Computed values

- Ru(CH₃)F₄* on Ru(0001): RPBE//rev-vdW-DF2 (remark: the same calculation in rev-vdW-DF2 missed its lab check; some starts fell apart, so it may be short-lived) formation energy (against Ru(s), CH4(g), HF(g) and H2(g)) 1.99 eV
- C₂H₅_ads → C₂H₄_ads + H_ads on silicon-terminated NiSi₂(111): optB88-vdW//rev-vdW-DF2 (remark: the same calculation in rev-vdW-DF2 missed its lab check) activation barrier from the adsorbed reactant 1.75 eV